Calculated properties

formula	system	method	remark	isotropic ²⁹Si hyperfine parameter A_iso [MHz]	anisotropic part b of the silicon-29 hyperfine interaction (where A∥ = a + 2b) [MHz]
Si-I	Siᵢ–Sn_Si complex, charge +1, spin 1/2, about Cs symmetry, nucleus: Si with 4 Si at 2.38 to 2.39 Å, 2.77 Å from the atom with the most spin	HSE06 hybrid DFT	this charge is never the stable one; the isotropic part lacks core polarization	-102	0.61